gas-phase dissociative electron attachment e⁻ + ZnEt(NHMe) → Zn(NHMe) + C2H5⁻ | ωB97M-V//ωB97X-D3(BJ) (remark: not checked against measurements) | Eth (thermochemical, 0 K) 3.23 eV
monoclinic ZrO2 [P21/c], interstitial H, charge +1, atom: Zr with 7 O at 2.04 to 2.25 Å, 2.7 Å from the defect | r2SCAN ΔSCF (remark: such values missed their lab check, which had only other elements) | change in zirconium 3d binding energy from its perfect-crystal value 0.36 eV | Zr 3d initial-state CLS vs. defect-free bulk 0.35 eV | final-state contribution to the Zr 3d core-level shift relative to the perfect crystal 0.01 eV
ZrSb2 [Pnnm], r2SCAN structure, axes c < a < b | hybrid DFT (HSE06) | (ρ₀λ)_a, constant mean free path 145 ×10⁻¹⁶ Ω m² | ρ₀λ product along b (constant mean free path approximation) 60.7 ×10⁻¹⁶ Ω m² | product of bulk resistivity and electron mean free path for current along c, with constant mean free path 91.3 ×10⁻¹⁶ Ω m² | ρ×λ figure of merit (constant mean free path, from the isotropic average of the conductivity tensor) 87.4 ×10⁻¹⁶ Ω m²
(CH3)3CN adlayer on Si-terminated NbSi2(10-12), 1.53 nm² surface supercell | rev-vdW-DF2 (remark: not checked against measurements) | integral formation energy per adsorbate at 0.7 nm⁻² coverage, vs. CH4(g), NH3(g) and H2(g) 1.51 eV | integral formation energy per adsorbate at 1.3 nm⁻² coverage, vs. CH4(g), NH3(g) and H2(g) 1.53 eV | integral formation energy per adsorbate at 2.0 nm⁻² coverage, vs. CH4(g), NH3(g) and H2(g) 1.57 eV | integral formation energy per adsorbate at 2.6 nm⁻² coverage, vs. CH4(g), NH3(g) and H2(g) 1.68 eV | integral formation energy per adsorbate at 3.3 nm⁻² coverage, vs. CH4(g), NH3(g) and H2(g) 1.90 eV | integral formation energy per adsorbate at 3.9 nm⁻² coverage, vs. CH4(g), NH3(g) and H2(g) 2.16 eV